First-principles data

FeTaP2I2 in #187, (0001)-plane biaxial strain: +1.6% by LDA => near-Fermi-level density of states (DOS, window half-width ≈ 0.2 eV) 0.684 states/eV per atom, spin polarisation in the vicinity of the Fermi level -32.77 %, maximum spin magnetic moment on a single atom 1.216 Bohr magnetons
Bi3Sb in #8 by WC (remark: doubtful) => near-Fermi-level density of states (DOS, window half-width ≈ 0.2 eV) 0.096 states/eV per atom
TaMoTe4, freestanding sheet by r2SCAN => near-Fermi-level density of states (DOS, window half-width ≈ 0.2 eV) 0.655 states/eV per atom, mean 2D Young's modulus 67.86 N/m
MoRu in #187, (0001)-plane biaxial strain: +1.2% by PBE => near-Fermi-level density of states (DOS, window half-width ≈ 0.2 eV) 0.998 states/eV per atom, avg. Fermi velocity vF 4.662 10⁵ m/s, ΔE vs. the undeformed cell 7.619 meV/atom, average in-plane stress (tensile positive) 6.211 GPa